First-principles data

BaAu2SnSb (I-4m2), (100) surface, 7.1 Å film by r2SCAN+D3(BJ)-ATM -> density of states within about 0.2 eV of the Fermi level 0.513 states/eV per atom
Hg2SiTe4 (101) surface (No. 121), 11.1 Å film by HISS -> electron affinity 3.82 eV
FrRbSb3 (No. 69), tin dopant on an antimony site (Sn_Sb) (site 1 of 2), 1 in 18 by r2SCAN -> lattice constant a 9.694 Å, lattice constant c 17.99 Å, mean distance from the doped site to its 2 nearest neighbours 2.789 Å, change in volume per atom 0.579 %
H-phase Ti2AlC, manganese dopant on an aluminum site (Mn_Al), 12.5% Mn by PBEsol -> density of states within about 0.4 eV of the Fermi level 0.504 states/eV per atom, spin polarisation near the Fermi level -1.43 %, net spin moment of the cell 3.944 μB, largest spin moment on one atom 3.650 μB